Computed values

Within HSE06 on r2SCAN geometries, an O atom (bonded to 2 In and 1 Ga at 1.80 to 2.20 Å) in low-density amorphous structure of InGaZnO4 at 5.24 grams per cubic centimetre (melt-quench model no. 3, without defects) (remark: such values missed their lab check; a learned potential made the glass) is found to have a ¹⁷O quadrupolar coupling constant C_Q of 4.57 MHz.